| Crystal | Space group | Case | Functional | Remark | Result | experiment |
|---|---|---|---|---|---|---|
| triclinic As2F13SiY | P1 | - | r2SCAN with spin-orbit coupling | - | overall share of the conduction edge's spins on one axis in r2SCAN 69 %; valley splitting of the valence edge in r2SCAN 0.000 meV | - |
| Cr(III) impurity center in a Cs2LiScCl6 host | - | - | embedded-cluster CASCI(3,5) on r2SCAN orbitals | - | ²E level 1.716 eV; ⁴T2 absorption 1.368 eV; emission energy 1.036 eV | - |
| orthorhombic RbBi2F7 (rubidium bismuth fluoride) | Pmmn | nonmagnetic calculation | DFT (r2SCAN) | - | energy of formation -2.69 eV per atom | - |
| hexagonal CeAuSb (cerium gold antimonide) | P6_3/mmc | - | r2SCAN+rVV10 | - | net moment 0.52 μB per atom | - |
| InY[Ir(CN)6]2 under +0.1% strain | - | - | PBE-D4 | - | stiffness under even strain 32.7 GPa; binding of H2O 36.2 kJ/mol; density 2.35 g/cm³ | - |
| Si: the Si(001) surface with 1 B and 2 Si added, structure a91b6a | - | - | PBEsol | - | energy from the start -0.13 eV | - |
| BiAs | R3m | (11-20) surface | r2SCAN+rVV10 | - | surface energy 0.67 J/m² | - |
| mixed H/SiH3-terminated Si(111) (H:SiH3 = 2:1) | - | - | r2SCAN | - | electron affinity 4.03 eV | - |
| LaPt2Ge2 | P4/nmm | (100) surface | RPBE | - | adsorption energy of C by RPBE 2.84 eV; adsorption energy of CH3 by RPBE 0.92 eV; adsorption energy of C less that of CH3 by RPBE 1.92 eV | - |
| cubic Mg8Os3SnH18 (magnesium osmium tin hydride) | Pm-3m | lithium at the magnesium position | the study of a defect (r2SCAN, against HSE06's band edges, with one trapped carrier's self-interaction removed) | - | defect's formation energy in mid-gap, under the growth that favours it 0.34 eV | - |
| PbAl2O4 | Ama2 | - | DFT (r2SCAN) | - | density 5.47 g/cm³; energy above competing phases 17 meV/atom; cohesive energy 5.75 eV/atom | PbAl2O4 (P21): density = 5640 kg/m³ |
| Ge(111) with coverages θ_F = 2/3 and θ_N = 1/3 at strain ε = +1% | - | - | LDA | counted from the hydrogen-terminated face | added surface stress 2.86 N/m | - |
| monoclinic Ba2Cu2O3 (barium copper oxide) | C2/m | - | hybrid DFT (HSE06) | - | calculated least direct gap 3.63 eV | - |
| KTa3SnSb4 | P6/mmm | (0001) surface | r2SCAN+rVV10 | - | surface energy 0.19 J/m² | - |
| ScOsGe | P-62m | (11-21) surface | RPBE | - | adsorption energy of N by RPBE -0.70 eV | - |
| orthorhombic Lu-Ni-In compound Lu2Ni2In | Cmmm | - | DFT (r2SCAN) | - | net moment 0.00 μB per atom | - |
| trigonal Mg-Au compound MgAu8 | P-31m | - | DFT (r2SCAN) | - | density 16.86 g/cm³; cohesive energy 3.36 eV/atom; states at Fermi level 0.28 per eV per atom | - |
| AcIr2B2 | Fddd | (111) surface | DFT (PBE) | - | work function 2.37 eV | - |
| tetragonal Lu2Co3Si5 (lutetium cobalt silicide) | P4/mnc | - | DFT (PBEsol) | - | density 8.10 g/cm³; states at Fermi level 0.43 per eV per atom | - |
| TlRhS2 | R-3m | - | DFT (r2SCAN) | - | net moment 0.00 μB per atom | - |
| Si-substituted ATO-type AlPO4 in the H form | - | - | PBE-D4 | - | binding of NH3 125 kJ/mol; binding of H2O 78.5 kJ/mol; binding of PH3 68.4 kJ/mol; largest sphere that passes 4.5 Å | - |
| tetragonal NbP (niobium phosphide) | I4_1md | (110)-oriented surface | DFT (r2SCAN) | - | surface energy 2.30 J/m² | - |
| trigonal Zn3WCl12 (zinc tungsten chloride) | P-31m | (0001)-oriented surface | band alignment in G0W0 (on r2SCAN's bands) | - | ionisation energy by G0W0 9.13 eV; electron affinity by G0W0 at the most stable face 5.65 eV | - |
| monoclinic Y-Hf-W-Re compound Y2Hf4W9Re3 | C2/m | - | DFT (PBE) | - | volume 18.7 Å³ per atom | - |
| rhombohedral Ba3Mg2O12SrTe2 | R3m | - | hybrid DFT (HSE06) | - | density 6.29 g/cm³; energy above competing phases 5 meV/atom | - |
| monoclinic NiRuGe2 (nickel ruthenium germanide) | P2_1 | (100)-oriented surface | DFT (r2SCAN) | on (100), nearest to Ni | energy of CH4's fragments side by side in r2SCAN 0.84 eV | - |
| hexagonal La-Ni-Cu compound LaNiCu | P-6m2 | - | DFT (r2SCAN) | - | energy of formation -0.22 eV per atom | - |
| pure-silica chabazite (O2Si) | R-3m | start: r²SCAN | GW (G₀W₀@r2SCAN) | - | calculated band gap 10.11 eV | O2Si (phase not stated): band gap = 9.0 eV (300 K) |
| rhombohedral Ba3O3Sb2 | R-3 | - | DFT (r2SCAN) | - | net moment 0.00 μB per atom | - |
| orthorhombic Y2NiBr (yttrium nickel bromide) | Pnma | - | a learned potential, on a structure that the potential relaxed and DFT didn't | - | volume by a learned potential, on a structure that it relaxed and DFT didn't 25.04 Å³ per atom; formation energy by a learned potential, on a structure that it relaxed and DFT didn't -0.896 eV per atom; energy above rivals by a learned potential, on a structure that it relaxed and DFT didn't 70 meV per atom | - |
| SrBiO2Cl | Cmcm | - | r2SCAN+rVV10 | or more | hole mass in the heaviest direction 50 mₑ | - |
| CdBeSiSe4 | I-4 | - | DFT (r2SCAN) | - | volume 23.5 Å³ per atom | - |